Calculated properties

At the PBEsol+DMFT level, β-molybdenum disilicide (P6222) shows a theoretical E_g of 0.00 eV.